[r2SCAN+rVV10] monoclinic niobium(IV) telluride [C2/m]: PDOS(E_F) of niobium 4d orbitals per eV per atom of Nb = 0.65, PDOS(E_F) of tellurium 5s orbitals per eV per atom of Te = 0.010, PDOS(E_F) of tellurium 5p orbitals per eV per atom of Te = 0.20